Computed values

crystal	case	functional	remark	result
AlN(10-10), with one OH on each top Al and one H on each top N, after adsorbing 1.1 HF per nm²	lateral cell area of 0.93 nm²	r2SCAN+rVV10	a rebuilt layer, which a real surface needn't reach; from a provisional projection; the starting surface has a lower form	mean F-Al ICOHP (added F bonded to 1 Al) -7.03 eV; mean F-Al bond order ICOBI (added F bonded to 1 Al) 0.54
HF/fluorinated α-Al2O3(0001), θ(HF) = 2.9 nm⁻², bridging F before adsorption 15.3 nm⁻²	lateral cell area of 1.37 nm²	r2SCAN+rVV10	a rebuilt layer, which a real surface needn't reach; from a provisional projection	mean F-Al ICOHP (added F bonded to 3 Al, with at least one of those over 0.6 Å above it) -3.86 eV; mean F-Al bond order ICOBI (added F bonded to 3 Al, with at least one of those over 0.6 Å above it) 0.27